Computed values

With r²SCAN, we obtain for an O atom (bonded to 2 In and 1 Ga at 1.81 to 2.12 Å) in amorphous oxide with a metal composition of In:Ga:Zn = 1:2:1 (quenched, defect-free, sample ID 7) (remark: such values missed their lab check; a learned potential made the glass) a ¹⁷O quadrupole coupling constant (C_Q) of 5.16 MHz and an EFG asymmetry parameter η of 0.46.
Calculations on an O atom (bonded to 4 Zn at 1.92 to 2.00 Å) (the higher in coupling of 2 such) in amorphous oxide of Ga and Zn in the atomic ratio 1:5 (quenched, defect-free, sample ID 7) with r²SCAN (remark: such values missed their lab check; a learned potential made the glass) yield a ¹⁷O quadrupole coupling constant (C_Q) of 4.07 MHz and an EFG asymmetry parameter η of 0.47.
With LAK on r2SCAN geometries, we obtain for an O atom (bonded to 3 Ga; 3.43 Å from the defect) at an O vacancy holding two H (charge +2; as one H on metal and a hydroxyl; the missing O was bonded to 2 In and 2 Ga; nearest metals Ga at 1.9 Å, Ga at 2.4 Å, In at 2.5 Å, In at 3.0 Å and In at 3.4 Å) in amorphous oxide with a metal composition of In:Ga:Zn = 2:3:1 (remark: such values missed their lab check; a learned potential made the glass) a ¹⁷O quadrupole coupling constant (C_Q) of 4.26 MHz.
Calculations on an O atom (bonded to 3 In and 1 Zn; 3.63 Å from the defect) at an O vacancy (charge +2; the missing O was bonded to 2 In and 2 Zn; nearest metals Zn at 2.1 Å, In at 2.4 Å, Zn at 2.5 Å, In at 2.7 Å and In at 3.2 Å) in amorphous oxide of In and Zn in the atomic ratio 2:1 with HSE06 on r2SCAN geometries (remark: such values missed their lab check; a learned potential made the glass) yield a ¹⁷O quadrupole coupling constant (C_Q) of -1.83 MHz.